First-principles data

- H₄NF in P6₃mc, at p = 9 GPa: DFT (PBEsol) lowest ω_opt(Γ) (< 0 if imaginary) -94.44 cm-1
- Zr₃Pt in Pm3̄n: EAM (force field) K0 113 GPa
- LiSr₂AgO₄ in P4/mmm, ε_[001] = -1.5%, uniaxial: DFT (PBEsol) (remark: without LO-TO splitting) highest optical phonon frequency at Γ 577 cm-1
- Ta3Co4Rh in Cmmm: SevenNet-0 (machine-learned potential) K0 205 GPa
- In2Ga2BAs5 in I-4m2, +4.5% uniaxial strain along [110], other dimensions held: GFN1-xTB (tight binding) ΔE vs. the undeformed cell 11.88 meV/atom, uniaxial stress (+ tensile, − compressive) 3.751 GPa
- Zn₂ScAl₃O₈ in R3̄m: hybrid DFT (HSE06) crystallographic density Dx 4.551 g/cm³, average nearest-neighbor distance 1.935 angstrom, a-axis length 5.768 angstrom, c 14.61 angstrom, average distance from the Al site to its 6 nearest neighbors 1.926 angstrom
- YTiN₂ in R3̄m, fixed YHfN₂ cell: optB88-vdW density of states within about 0.2 eV of the Fermi energy 0.407 states/eV per atom, mean Fermi speed 4.772 10⁵ m/s
- Sc₂RuIr in P4/mmm: DFT (PBEsol) E_f -0.77 eV per atom
- HfTaAl₂ in Cmmm, fixed TiTaAl₂ cell: DFT (PBEsol) density of states within about 0.2 eV of the Fermi energy 0.532 states/eV per atom, mean Fermi speed 5.208 10⁵ m/s, direction-averaged ωp 5.910 eV, ρ × λ (directional average) 9.415 10⁻¹⁶ Ω m²
- Ag4SnSb in P4/mmm: PET-OMat-S (machine-learned potential) lowest ω_opt(Γ) (< 0 if imaginary) 44.43 cm-1
- Re2CoGa in F-43m: DFT (PBEsol) average volume per atom 13.5 Å³ per atom
- CsSrCO₃F in P6̄m2: DFT (PBEsol) lowest ω_opt(Γ) (< 0 if imaginary) 88.79 cm-1, average electronic part of the relative permittivity 2.602, long-wavelength refractive index n∞ averaged over polarisation directions 1.613, optical birefringence (extraordinary minus ordinary) -0.110